r2SCAN+rVV10 gives the reaction In-O + H2 → In-H + H-O of one molecule with one In-O bond in amorphous In2O3 (at one 2.23 Å bond picked as typical, with the attacked In bonded to 6 O, and the leaving O to 4 In at angles of 101°, 103° and 114° to the bond, with the molecule beside it, before it reacts) (remark: a learned potential made the glass; other bonds change too) a distance from the attacked In to the leaving O of 2.30 Å, a distance from the attacked In to the molecule's attacking H of 2.55 Å, a distance from the molecule's attacking H to the transferred H of 0.76 Å and a distance from the leaving O to the transferred H of 1.92 Å.